Simulation summary

transition-state theory on rev-vdW-DF2//r²SCAN+rVV10 predicts that the reaction O-H* + Ta(NtBu)(NMe2)3 → O-Ta(NHtBu)(NMe2)3* (Ta(NtBu)(NMe2)3 = (tert-butylimido)tris(dimethylamido)tantalum) at a full inhibitor layer of (dimethylamino)trimethylsilane (bound by SiMe3(NMe2) + H* → SiC3H9* + C2H7N; 0.7 per nm²) on SiOCH model surface of methylated a-SiO2 (2.8 Si-CH3/nm², 1.4 OH/nm²) (1.45 nm² cell, gas at 10 Pa) (remark: not checked against measurements; one patch of a glass that a learned potential made; the product can fall back, so it assumes a further step that takes 1 s; the slab may have a lower form; with estimated vibrations) has a common logarithm of the net per-site reaction rate in s⁻¹ at 150 °C, competition from other reactions ignored of -5.6, a common logarithm of the net per-site reaction rate in s⁻¹ at 250 °C, competition from other reactions ignored of -7.5 and a common logarithm of the net per-site reaction rate in s⁻¹ at 350 °C, competition from other reactions ignored of -9.2.